Relaxed structures from a DFT study of InAlP2 (P-4m2) with Cd on 6.25% of the Al sites (6.8×10²⁰ cm⁻³); ordered alloy, periodic array of neutral dopants, at the undoped r2SCAN lattice

They can include metastable forms, forms that only their symmetry keeps from distorting, and reference structures, such as a clean host or a free molecule. Many lattices were held, and may come from another functional.

A doped cell (15 Al, 1 Cd, 16 In and 32 P atoms), relaxed in r2SCAN on the undoped crystal's lattice:
64
Lattice="0 0 -11.3876 8.0328 8.0328 5.6938 8.0328 -8.0328 -5.6938" pbc="T T T"
P 7.901 -6.025 -15.607
P 6.034 -4.026 -12.933
P 10.041 -3.885 -12.862
In 4.023 -4.01 -11.388
In 8.034 -3.993 -11.366
In 12.048 -3.993 -11.366
P 4.148 2.008 -9.913
P 8.034 -6.025 -9.836
P 4.007 -1.999 -9.843
P 8.02 -1.987 -9.81
P 12.062 -1.987 -9.81
P 8.061 2.008 -9.837
P 12.02 2.008 -9.837
Al 6.057 2.008 -8.556
Al 14.025 2.008 -8.556
Al 6.004 -1.988 -8.541
Al 10.041 -2.005 -8.533
Cd 2.008 2.008 -8.541
Al 10.041 2.008 -8.532
P 6.004 -4.004 -7.272
P 10.041 -4.017 -7.245
P 2.008 -0.132 -7.168
P 6.015 0.01 -7.239
P 10.041 0.001 -7.237
P 14.067 0.01 -7.239
P 6.015 4.007 -7.239
P 10.041 4.016 -7.237
In 4.016 -4.017 -5.694
In 8.01 -4.018 -5.715
In 4.015 -0.023 -5.672
In 8.026 -0.006 -5.694
In 12.056 -0.006 -5.694
In 8.026 4.023 -5.694
P 8.033 2.008 -4.15
P 12.049 2.008 -4.15
P 4.029 -2.029 -4.116
P 8.043 -2.018 -4.149
P 12.039 -2.018 -4.149
P 4.015 2.008 -4.142
P 8.043 6.034 -4.149
Al 6.028 2.008 -2.854
Al 10.041 2.008 -2.856
Al 14.054 2.008 -2.854
Al 6.045 -2.029 -2.847
Al 10.041 -1.976 -2.831
Al 2.008 2.008 -2.847
Al 6.045 6.045 -2.847
Al 10.041 5.992 -2.831
P 2.008 0.001 -1.552
P 6.045 -0.013 -1.578
P 10.041 0.029 -1.551
P 14.037 -0.013 -1.578
P 6.045 4.029 -1.578
P 10.041 3.988 -1.551
In 4.039 0.001 -0.022
In 8.033 0 0
In 12.049 0 0
In 16.043 0.001 -0.022
In 4.039 4.015 -0.022
In 8.033 4.016 0
In 8.034 8.01 0.022
P 8.02 6.004 1.578
Al 6.004 6.004 2.847
Al 10.041 6.021 2.854
